Computed values

Compound; Symmetry; System; Functional; Remark; Result
α-aluminum trifluoride; R-3c; substitutional Sb on the Al site (SbAl); r2SCAN meta-GGA; -; "unpaired electron number in the q = +2 state 0.0; unpaired electron number in the q = +1 state 1; unpaired electron number in the q = 0 state 0.0; unpaired electron number in the q = -2 state 0.0; Sb local moment for q = +1 (PAW sphere) 0.37 Bohr magnetons"
cubic indium sesquioxide; -; substitutional Ca on the In site (CaIn), charge 0, spin 1/2, on the In site with 6 O at a mean 2.18 Å, about C1 symmetry, nucleus: Ca with 6 O at 2.27 to 2.42 Å, part of the defect, 2.42 Å from the atom with the most spin; DD-PBE0 on HSE06 geometries; a lower, rearranged state exists; "⁴³Ca nuclear quadrupole coupling constant -4.20 MHz; integrated spin magnetization in the atom's Voronoi volume -0.002 electrons"
splitting of Si(OSiH3)F2-OSiH3 (model cluster for SiO2) at its Si–O bond by aqueous HF with two etchant molecules taking part; -; associative route in 1 M pre-associated etchant with 3 extra explicit solvent waters, an alternative to the lowest-lying route located; ωB97M-V/SMD//B3LYP-D4; this method missed its lab check; Gibbs free energy of activation ΔG‡ at 25 °C for the greatest climb from the reactants or any previously reached minimum 48.7 kJ mol⁻¹
gas-phase reaction BiMe2(OEt) → BiMe2 + OEt; -; -; CCSD(T)//PBE0-D3(BJ); not checked against measurements; bond dissociation enthalpy (BDE) at 298 K 257.5 kJ mol⁻¹
amorphous multicomponent oxide with In, Ga and Zn cations in a mole ratio of 10:1:1; -; "O atom (neighbours In at 2.05 Å (which has 3 O), In at 2.08 Å (6 O), In at 2.15 Å (5 O); 4.97 Å from the defect) at an O vacancy holding one H (charge 0; as H on metal; the missing O was bonded to 3 In; nearest metals In at 2.1 Å, In at 2.1 Å, In at 3.1 Å, In at 3.7 Å and Ga at 3.7 Å)"; HSE06 on r2SCAN geometries; "not checked against measurements; a learned potential made the glass; it may ionize in a larger cell; this form is never the stable one in HSE06"; "contact hyperfine parameter for O-17 -70.4 MHz; smallest-magnitude ¹⁷O A-tensor principal component -62.4 MHz; ¹⁷O HFC tensor principal value of intermediate magnitude -62.9 MHz; principal ¹⁷O HFCC (largest in magnitude) -86.0 MHz"
the reaction Ru(cyclo[C(CH2)CHCHCHCH])(MeCp)* → Ru(MeCp)* + cyclo[C(CH2)CHCHCHCH]* on Ru(0001); -; -; r2SCAN+rVV10//rev-vdW-DF2; the same calculation in rev-vdW-DF2 missed its lab check; activation barrier relative to the adsorbed reactant 0.05 eV
Al(C2H5)3* fragmentation step giving Al(C2H5)2* + C2H5* on a NiAl(110) slab with an Al/Ni mixed termination; -; -; rev-vdW-DF2; this method missed its lab check; "activation barrier relative to the adsorbed reactant 0.22 eV; transition-state energy relative to the gas-phase reactant -0.98 eV"
Ga-doped wurtzite Al0.67Sc0.33N with Ga on 16.7% of cation sites; -; stress-free, Al24Sc16Ga8N48 SQS supercell, one configuration; r2SCAN meta-GGA; the same calculation in r2SCAN+rVV10 missed its lab check; "εxx^∞ (x ⊥ c) 5.14; ion-clamped dielectric constant parallel to c 5.37"
amorphous In-Ga-Zn oxide (In:Ga:Zn = 1:3:6); -; Zn atom (bonded to 4 O at 1.92 to 2.15 Å), defect-free, quenched sample 4; HSE06 on r2SCAN geometries; "such values missed their lab check; a learned potential made the glass"; nuclear quadrupole coupling constant C_Q of ⁶⁷Zn 25.5 MHz
α-gallia; -; interstitial Cl (Cl(i)); HSE06 hybrid DFT; the guest may have taken a host atom's site; dNN(Cl–Ga) at q = -1 2.21 Å
gas-phase reaction e + GeH2(CF3) → GeH(CF3) + H⁺ + 2e; -; -; r2SCAN-D4//ωB97X-D3(BJ); not checked against measurements; thermodynamic threshold (T = 0 K) 16.08 eV
freestanding Hf0.5Zr0.5O2 membrane with (001) faces and 6 cation layers, derived from the antipolar orthorhombic Pbca polymorph; -; Miller indices referred to a 10.0 × 5.2 × 5.1 Å cell, alternating Hf and Zr planes, under +1.5% biaxial strain, clean surfaces; one-shot HSE06 on r2SCAN+rVV10 orbitals and geometries; "this method missed its lab check; the k-mesh can miss a band edge"; bulk-referenced ionization potential (average of the two surfaces) 9.04 eV
an isolated pair of neutral He and Al atoms; -; lowest electronic state found, relative to the separate atoms; scalar-relativistic ωB97M-V; not checked against measurements; "energy relative to the separated atoms at R = 0.6 Å 66.37 eV; energy relative to the separated atoms at R = 0.7 Å 40.88 eV; energy relative to the separated atoms at R = 0.8 Å 25.38 eV; energy relative to the separated atoms at R = 0.9 Å 15.97 eV; energy relative to the separated atoms at R = 1 Å 10.25 eV; energy relative to the separated atoms at R = 1.1 Å 6.743 eV"
gas-phase reaction Al(Me-amd)Cl2 → Al(CH3)Cl2 + CH3NCNCH3; -; Me-amd: N,N'-dimethylacetamidinate; optB88-vdW//PBE0-D3(BJ); not checked against measurements; enthalpy of reaction at 298 K 259.8 kJ mol⁻¹
3C-carborundum; -; substitutional Ni on the Si site (NiSi), μ_tot(q = +1) = 1 μB, μ_tot(q = 0) = 2 μB; HSE06 hybrid DFT; such energies were too low in their lab check; "vertical emission energy for radiative electron capture at charge state +1 1.43 eV; vertical excitation energy from the defect level to the CBM, initial charge state 0 1.99 eV; photon energy of vertical emission on hole capture at charge 0, if radiative 0.24 eV; vertical valence-band-to-defect transition energy, initial charge +1 0.79 eV"
one Kr atom on free-standing monolayer h-BN with a six-atom hole (one ring) whose 6 rim atoms each carry one H; -; -; RPBE-D3(0) on r2SCAN+rVV10 geometries; r2SCAN+rVV10 missed its lab check on the few such cases measured; ΔE_ads in the physisorption well (negative when bound) -0.119 eV
elementary step C2H5* + * → CH3CH* + H* on Rh(211); -; -; r2SCAN+rVV10//rev-vdW-DF2; "the same calculation in rev-vdW-DF2 missed its lab check; the slab's lower magnetic state isn't used"; activation barrier relative to the adsorbed reactant 0.32 eV
bare Cu(100) surface; -; ordered monolayer of the thiol C11H24S (R-SH → RS* + ½ H2, R = undecyl), areal density 4.51 nm⁻², 2-molecule supercell; BEEF-vdW on rev-vdW-DF2 geometries; not checked against measurements; work function Φ of the uncoated substrate 4.73 eV
InGaZnO4; P2/m; F on O's site next to N on O's site, Ga and Zn ordered in rows, charge 0, C1 symmetry; HSE06 at r2SCAN's lattice; -; "mean N–Ga distance (defect N to 2 Ga neighbours) 1.881 Å; F–Ga bond length at the defect 1.920 Å"
Zn(N(CH3)2) dissociation to Zn + N(CH3)2 (all species adsorbed on W(110)); -; -; RPBE//rev-vdW-DF2; this method puts whole depositions too far uphill; energy change of the surface reaction, each species adsorbed on its own -0.38 eV
(101) surface of α-cristobalite SiO2 with a single-silanol density of 4.9 nm⁻²; -; "etch step (*O)3Ge(OH) + HCl(g) → (*O)3GeCl + H2O(g) (HCl replacing OH; Ge in place of the reacting Si atom), lateral cell size: 1.63 nm²"; r2SCAN+rVV10; -; "pre-reaction highest occupied energy level of the slab with respect to vacuum -8.34 eV; slab LUMO energy vs. vacuum before the reaction step -1.97 eV; vacuum-aligned highest occupied level of the product slab, free of gaseous products -8.07 eV; slab LUMO energy vs. vacuum after reaction, with any gas-phase product removed -1.94 eV"
neutral Ca atom interacting with a neutral Cr atom in vacuum; -; energies in the center-of-mass system, collision at zero impact parameter, lowest state found; scalar-relativistic PBE0; not checked against measurements; "minimum approach distance at an energy of 1 eV 2.231 Å; minimum approach distance at an energy of 3 eV 1.849 Å; minimum approach distance at an energy of 10 eV 1.464 Å; minimum approach distance at an energy of 30 eV 1.198 Å; minimum approach distance at an energy of 100 eV 0.921 Å; minimum approach distance at an energy of 300 eV 0.697 Å"
free-standing HfO2 slab (parent phase: polar orthorhombic Pca21, orientation: (101), cation layers: 8); -; polar axis along c, 4 H2O adsorbed on each surface and 1 H⁺ transferred from the positive to the negative surface per 36 Å² cell; one-shot HSE06 on r2SCAN+rVV10 orbitals and geometries; "not checked against measurements; some molecules are loosely bound and turn easily; sensitive to the arrangement of H"; ionisation potential shift relative to the clean slab (measured from the bulk valence band maximum, averaged over the two faces) -1.06 eV
wurtzite GaN doped with Sc (25% of all cation sites), with the dopants restricted to alternating c-planes; -; Ga36Sc12N48 supercell, zero stress, monodomain; DFT (PBEsol); not checked against measurements; "piezoelectric stress constant e33 1.15 C/m²; piezoelectric stress constant e31 -0.42 C/m²; piezoelectric stress constant e15 -0.30 C/m²; piezoelectric stress constant e31,f of a clamped thin film -0.88 C/m²"
gaseous SeH; -; name: selenium monohydride; B2GP-PLYP-D3(BJ)//ωB97X-D3(BJ); -; AEA 2.06 eV
the gas-phase dissociative electron attachment e⁻ + SiCl2(OiPr) → SiCl(OiPr) + Cl⁻; -; -; B2GP-PLYP-D3(BJ)//ωB97X-D3(BJ); not checked against measurements; thermodynamic threshold (T = 0 K) -0.82 eV
clean Si(100)-p(2×2) surface with asymmetric dimers; -; "surface Si atom (bonded to 3 Si, and to C of the adsorbate; 0.2 Å below the adsorbate-free surface's top heavy atom) beside reacted GaMe3 (split into C2H6Ga (on Si) and CH3 (on Si)), coverage = 0.85/nm2"; PBEsol ΔSCF on r2SCAN+rVV10 geometries; "its lab check passed, but had no case like this; other products may be lower"; "Si 2p3/2 binding energy (referenced to the vacuum level of the adsorbate-free surface, calibrated to one measured line) 104.44 eV; ΔBE(Si 2p3/2) vs. the substrate peak 0.10 eV"
gas-phase reaction SnH2(py) → SnH2 + pyridine; -; py: pyridine; CCSD(T)//PBE0-D3(BJ); not checked against measurements; bond dissociation enthalpy (BDE) at 298 K 91.8 kJ mol⁻¹
gas-phase oxidative addition CoCp(CO) + NH3 → CoH(NH2)Cp(CO); -; -; CCSD(T)//ωB97X-D3(BJ); "the same calculation in ωB97M-V missed its lab check on transition metals' reaction enthalpies; a large T1 diagnostic"; ΔH_rxn at 298 K 7.3 kJ mol⁻¹
amorphous gallium-zinc oxide (1:2 Ga:Zn); -; "O atom (of those within 4 Å) whose 1s level changes most at an O vacancy holding one H (charge -1; with two electrons trapped on metals)"; LAK on r2SCAN geometries; "such values missed their lab check; a learned potential made the glass; some sites may ionize in a larger cell; some sites include a lasting rearrangement of the glass; most sites are probably less stable than at charge +1"; "site-averaged magnitude of C_Q for ¹⁷O (5 sites) 3.44 MHz; ¹⁷O C_Q magnitude (min of 5 sites) 2.40 MHz; largest absolute ¹⁷O NQCC (C_Q) of 5 oxygen sites 5.32 MHz; 1σ variation over 5 sites in the unsigned ¹⁷O NMR quadrupolar coupling C_Q 1.24 MHz"
gas-phase reaction e + MoCl(NH2) → Mo(NH2) + Cl⁺ + 2e; -; -; PBE0-D3(BJ)//ωB97X-D3(BJ); "not checked against measurements; a structure keeps a stray imaginary mode"; thermodynamic threshold (T = 0 K) 17.39 eV
alpha-aluminium oxide; -; substitutional Cr on the Al site (CrAl), neutral charge state, spin moment 3 μB, defect density 1×10²⁰ cm⁻³, orientationally averaged; PBEsol (partly with r2SCAN force constants) + T-matrix and Boltzmann transport; "the same calculation in r2SCAN missed its lab check; leaves out scattering by the defect's spin or reorientation"; "lattice thermal conductivity reduction at 300 K 5.8 %; added lattice thermal resistivity Δ(1/κL) at 300 K 1.7 m K/kW"